DFT results

KCu4As2 [R-3m], +3% biaxial strain in the (0001) plane, other dimensions held
functional: GGA-PBE
average nearest-neighbour interatomic distance: 2.632 Å
shortest center-to-vertex distance in the Cu coordination polyhedron: 2.474 Å
maximum first-shell Cu–neighbour separation r<sub>max</sub>: 3.126 Å

PdPt<sub>3</sub>SiGe<sub>3</sub> [Pm], -1.5% biaxial strain parallel to (001), zero out-of-plane strain
functional: r²SCAN
average nearest-neighbour interatomic distance: 2.453 Å
shortest center-to-vertex distance in the Ge coordination polyhedron: 2.465 Å
maximum first-shell Ge–neighbour separation r<sub>max</sub>: 2.946 Å

ordered Mg<sub>0.5</sub>Cd<sub>0.5</sub>S<sub>0.5</sub>Se<sub>0.5</sub> [Pmm2], -3% biaxial strain parallel to (001), zero out-of-plane strain
functional: GGA-PBEsol
average nearest-neighbour interatomic distance: 2.452 Å
shortest center-to-vertex distance in the Se coordination polyhedron: 2.503 Å
maximum first-shell Se–neighbour separation r<sub>max</sub>: 2.570 Å

CsBr [Pm-3m], with the lattice vectors of TlBr
functional: GGA-PBEsol
average nearest-neighbour interatomic distance: 3.384 Å
mean distance between the cesium site and the 8 closest atoms: 3.384 Å

WNbS<sub>3</sub>Te [P3m1], +2.4% biaxial strain parallel to (0001), zero out-of-plane strain
functional: PBE+D3(BJ)
average nearest-neighbour interatomic distance: 2.498 Å
shortest center-to-vertex distance in the W coordination polyhedron: 2.444 Å
maximum first-shell W–neighbour separation r<sub>max</sub>: 2.445 Å

SnZnS<sub>2</sub>, two-dimensional structure, with the lattice vectors of SnZnSe<sub>2</sub>
functional: r²SCAN
average nearest-neighbour interatomic distance: 2.484 Å
z<sub>max</sub> − z<sub>min</sub> of the atomic positions: 4.533 Å
mean distance between the sulfur site and the 3 closest atoms: 2.484 Å

LaB<sub>6</sub> [Pm-3m], with the lattice vectors of YB<sub>6</sub>
functional: r²SCAN
average nearest-neighbour interatomic distance: 1.827 Å
mean distance between the lanthanum site and the 24 closest atoms: 3.005 Å

ZrWC<sub>2</sub> [Pmm2], -3% axial strain along [001] at fixed cross-section
functional: r²SCAN
average nearest-neighbour interatomic distance: 2.207 Å
shortest center-to-vertex distance in the Zr coordination polyhedron: 2.317 Å
maximum first-shell Zr–neighbour separation r<sub>max</sub>: 2.400 Å

Hf<sub>4</sub>PtZn [C2/m], with the lattice vectors of Hf<sub>4</sub>PtCd
functional: r²SCAN
average nearest-neighbour interatomic distance: 2.913 Å
mean distance between the zinc site and the 12 closest atoms: 3.049 Å

ordered Hf<sub>0.5</sub>Zr<sub>0.5</sub>N [P-6m2], with the lattice vectors of HfTiN<sub>2</sub>
functional: GGA-PBEsol
average nearest-neighbour interatomic distance: 2.185 Å
mean distance between the zirconium site and the 6 closest atoms: 2.192 Å

W2S3Se [Pmm2], +2% uniaxial strain along [001], other dimensions held
functional: PBE+D3(BJ)
average nearest-neighbour interatomic distance: 2.433 Å
shortest center-to-vertex distance in the Se coordination polyhedron: 2.525 Å
maximum first-shell Se–neighbour separation r<sub>max</sub>: 2.544 Å

FeSe, two-dimensional structure, +2% uniaxial strain along the shortest lattice vector
functional: GGA-PBE
remark: doubtful
average nearest-neighbour interatomic distance: 2.305 Å
z<sub>max</sub> − z<sub>min</sub> of the atomic positions: 2.767 Å
shortest center-to-vertex distance in the Se coordination polyhedron: 2.305 Å
maximum first-shell Se–neighbour separation r<sub>max</sub>: 2.321 Å
in-plane strain perpendicular to the loading direction: -0.724 %

ordered In<sub>0.5</sub>Al<sub>0.5</sub>P [P-4m2], +2.4% axial strain along [001] at fixed cross-section
functional: GGA-PBEsol
average nearest-neighbour interatomic distance: 2.440 Å
shortest center-to-vertex distance in the Al coordination polyhedron: 2.404 Å
maximum first-shell Al–neighbour separation r<sub>max</sub>: 2.404 Å

monoclinic Ag<sub>3</sub>VO<sub>4</sub>, -2.25% biaxial strain parallel to (001), zero out-of-plane strain
functional: r²SCAN
average nearest-neighbour interatomic distance: 1.901 Å
shortest center-to-vertex distance in the Ag coordination polyhedron: 2.144 Å
maximum first-shell Ag–neighbour separation r<sub>max</sub>: 2.344 Å

beta-Ti
functional: DFT-LDA
remark: doubtful
average nearest-neighbour interatomic distance: 2.742 Å
mean distance between the titanium site and the 8 closest atoms: 2.742 Å

ordered InAl<sub>0.5</sub>Ga<sub>0.5</sub>O<sub>3</sub> [Cm], +1.5% biaxial strain parallel to (001), zero out-of-plane strain
functional: GGA-PBEsol
average nearest-neighbour interatomic distance: 1.885 Å
shortest center-to-vertex distance in the O coordination polyhedron: 1.774 Å
maximum first-shell O–neighbour separation r<sub>max</sub>: 1.884 Å